1. Σ75 (7-51)[11-2] symmetric tilt grain boundary in CsCl-type RuAl: r2SCAN + Landauer transport (remark: this method missed its lab check on pure metals' clean boundaries) spin-up specific resistance 2.34 fΩ m², RA_↓ 2.07 fΩ m²
2. H₃PO₄-promoted aqueous-phase hydrolysis of the Si-O linkage in the Si(OSiH₃)(OH)₂-OSiH₃ cluster representing SiO₂, associative pathway, 3 additional explicit waters, etchant concentration 1 mol/L: r2SCAN-D4/SMD//B3LYP-D4 (remark: this method missed its lab check; in ωB97M-V/SMD it lies below a neighboring minimum, so is no barrier from that side) G_rel of the 2nd TS (2 H transfers, T = 25 °C, zero at isolated reactants) 66.8 kJ/mol, Gibbs energy of the third activated complex (breaking of the Si-O bond and transfer of H) minus that of the separated reactants at 25 °C 72.6 kJ/mol
3. amorphous In-Ga-Zn oxide (In:Ga:Zn = 2:1:1), Zn atom (neighbours O at 1.96, 2.00, 2.07, 2.14 and 2.15 Å; nearest metal In at 2.96 Å; 2.23 Å from the defect) at an O vacancy (charge +2; the missing O was bonded to 2 In, 1 Ga and 1 Zn; nearest metals Zn at 2.2 Å, Ga at 2.4 Å, In at 2.4 Å, In at 2.6 Å and Zn at 3.5 Å): HSE06 on r2SCAN geometries (remark: such values missed their lab check; a learned potential made the glass) nuclear quadrupole coupling constant C_Q of ⁶⁷Zn 20.3 MHz, electric-field-gradient (EFG) asymmetry η 0.88
4. amorphous Si₃N₄ film surface with NH₂ and NH site densities of 4.3 and 4.3 nm⁻², respectively, reaction [C2H3O2]* + HfCp(NMe2)3 → NMe2* + [C2H3O2]Hf(C5H5)(NMe2)2 (HfCp(NMe2)3 = (cyclopentadienyl)tris(dimethylamido)hafnium) at a full inhibitor layer of acetic acid (bound by AcOH + NH2* → C2H3O2* + NH3; 4.3 per nm²), less one molecule per cell,, 1.16 nm² periodic slab model: rev-vdW-DF2//r2SCAN+rVV10 (remark: not checked against measurements; its edge-sharing tetrahedra may be unusually reactive; one patch of a glass that a learned potential made; the separated products may be too high; the slab has a lower form) overall reaction energy, separated reactants to separated products -0.86 eV